Computed values

At the vdW-DF-cx level, a neutral vacancy on the oxygen sublattice (site 1 of 4) in MgO10P2V2 (space group C2/m) (pure-element reservoirs, 30-atom supercell) (remark: doubtful: it includes the strain energy of another functional's geometry) shows a defect formation energy of 4.73 eV. According to r2SCANh, a neutral Te vacancy (next to 3 Pb and 3 Sr) in SrPb2Te3 (space group P-3m1) (24-atom cell) has a computed maximum gap around the Fermi energy of 1.148 eV and a computed energy gap between occupied and unoccupied states of 1.148 eV. According to SG4, Co2CuSc4(10-11) (space group R-3m) (11.2 Å thick) has a computed electronic band gap of 0.00 eV. At the DFT (r2SCAN) level, LaAgW2O8 (space group I-4) shows a volume of 14.0 Å³ per atom. At the DFT (PBEsol) level, a neutral vacancy on the calcium sublattice in CaMg2Rh (space group Pnma) (pure-element reservoirs, 32-atom supercell) shows a defect formation energy of 2.23 eV. According to hybrid DFT (HSE06), BiSc2Sn3 (space group I41/amd) has an electronic density of states near the Fermi level (within about 0.4 eV) of 0.389 states/eV per atom. According to DFT (r2SCAN), a neutral calcium antisite on the palladium site in Ca6GePd2 (space group P31m) (27 atoms per supercell) has an electronic density of states near the Fermi level (within about 0.4 eV) of 0.598 states/eV per atom. At the DFT-LDA level, a two-dimensional structure of I6Na2Tc (space group R-3) (3-layer slab) shows an electronic density of states near the Fermi level (within about 0.2 eV) of 1.162 states/eV per atom. At the DFT-LDA level, AlAs2Ga5P4 (space group Cm) (remark: doubtful: it includes the strain energy of another functional's geometry) shows an enthalpy of formation of -0.39 eV/atom. According to SOGGA, Cu2P2Sn(10-11) (space group P-3m1) (5.9 Å thick) (remark: doubtful: it includes the strain energy of another functional's geometry) has a specific surface energy of 0.64 J m-2. At the HSE12 level, a neutral vacancy on the gallium sublattice (site 6 of 8) in ordered GaAs0.375Sb0.625 (space group P1) (32 atoms per supercell) shows an electronic density of states near the Fermi level (within about 0.4 eV) of 0.179 states/eV per atom. At the DFT (PBEsol) level, HgMg2S3(010) (space group Fdd2) (18.2 Å thick) shows an electron affinity of 4.37 eV. According to DFT (r2SCAN), neutral nitrogen at an interstitial site in Ag2IrZn5 (space group C2/m) (32 atoms per supercell) has a largest displacement of a host atom of 0.377 Å. At the optB88-vdW level, ordered In1.5Ga0.5S2Te (space group Cm) shows an electronic density of states near the Fermi level (within about 0.4 eV) of 0.096 states/eV per atom. At the PET-MAD-S 1.6 (machine-learned potential) level, germanium incorporated on the carbon sublattice (site 1 of 3) in C5Zr6 (space group C2/m) (1-in-15 replacement) shows a substitution energy E_sub of 2.57 eV. At the DFT (PBEsol) level, neutral fluorine at an interstitial site in ordered Li3As0.5Sb0.5 (space group P-6m2) (24 atoms per supercell) shows a computed maximum gap around the Fermi energy of 0.519 eV and a computed energy gap between occupied and unoccupied states of 0.000 eV. At the hybrid DFT (HSE06) level, a neutral vacancy on the calcium sublattice in Ca3O5Si (space group P63mc) (36 atoms per supercell) (remark: doubtful) shows a computed maximum gap around the Fermi energy of 2.598 eV, a computed energy gap between occupied and unoccupied states of 1.556 eV and a net magnetic moment of the simulation cell (spin only) of 2 μB. According to DFT (r2SCAN), InNScY2 (space group P4/mmm) (remark: doubtful: the cell and its end members may not have kept one structure) has an energy relative to the composition-weighted average of Sc3InN and Y3InN in their Pm-3m forms of 21.27 meV atom⁻¹. According to PET-OMat-S+D3(BJ) (machine-learned potential), In3Ga3STe5 (space group Cm) (remark: without LO-TO splitting) has a top zone-centre optical mode of 313 cm^-1. At the GW (G₀W₀@r2SCAN) level, a neutral Br-on-La antisite in La2GeBr2 (space group P-3m1) (35-atom cell) shows a computed maximum gap around the Fermi energy of 0.628 eV and a computed energy gap between occupied and unoccupied states of 0.628 eV. According to r2SCAN+D3(BJ), the (100) surface of CaPd2PAs (space group I4mm) (6.3 Å film) has a work function φ of 4.00 eV. According to DFT (r2SCAN), Pb4Se5Sn(100) (space group C2/m) (12.4 Å thick) has a VBM depth below vacuum of 4.71 eV. According to DFT (r2SCAN), zirconium incorporated on the manganese sublattice in hexagonal GaMn3 (1-in-18 replacement) (remark: not the ground state) has a substitution energy E_sub of 1.14 eV. At the SOGGA level, AuNiY (space group P21/c) shows an electronic density of states near the Fermi level (within about 0.4 eV) of 0.677 states/eV per atom.